DFT results

When a neutral missing Pt atom (site 1 of 2) in Pt4 Se10 Ti1 (#164) (cell size N_atoms = 45) is calculated with HSE06+D3(BJ), the density of electronic states g(E) within roughly 0.4 eV on either side of the Fermi level is 0.244 states/eV per atom.
When the (110) surface of Hf3CuC (Cmcm) (6.3 Å film) is calculated with HSE06, the E_vac − EF is 3.1 eV.
We ran EAM (force field) on Fe1 Zr3 (#123) (remark: without LO-TO splitting) and found that its highest-frequency Γ mode without LO–TO splitting is 227 1/cm.
We ran r2SCAN on ordered Zr0.75Ti0.25O2 (#42) and found that its a-axis length is 7.133 Å, its b lattice parameter is 7.138 Å and its c is 10.46 Å.